DFT results

Within r2SCAN+rVV10, Ba4Hf3O10 in the Ruddlesden-Popper structure (epitaxial (001) film, +2% in-plane biaxial strain, I4/mmm symmetry) (remark: not checked against measurements; functionals give different space groups) is found to have an average Ba–ligand bond length of 2.919 angstrom, a d_min of Ba bonds of 2.613 angstrom, a Ba effective coordination number of 10.2, a maximum barium offset with respect to its site in the ideal structure of 0.04 angstrom, an average Hf–ligand bond length of 2.103 angstrom and a d_min of Hf bonds of 2.055 angstrom.
Within r2SCAN+rVV10, a BaZrO3-based perovskite alloy with 1 Sc on the Zr sublattice and 1 F on the O sublattice per 8 formula units (Pm-symmetry configuration, lowest in energy of those found, stress σ = 0) (remark: not checked against measurements; its symmetry isn't settled) is found to have an average Ba–ligand bond length of 2.956 angstrom, a d_min of Ba bonds of 2.856 angstrom, a Ba effective coordination number of 11.8, a maximum barium offset with respect to its site in the ideal structure of 0.05 angstrom, an average Zr–ligand bond length of 2.095 angstrom and a d_min of Zr bonds of 1.974 angstrom.
Within r2SCAN+rVV10, Ba4Ti3O10 in the Ruddlesden-Popper structure ((001) thin film, biaxial strain ε = -2%, Fmm2 symmetry) (remark: not checked against measurements) is found to have an average Ba–ligand bond length of 2.788 angstrom, a d_min of Ba bonds of 2.749 angstrom, a Ba effective coordination number of 10.5, a maximum barium offset with respect to its site in the ideal structure of 0.05 angstrom, an average Ti–ligand bond length of 1.975 angstrom and a d_min of Ti bonds of 1.914 angstrom.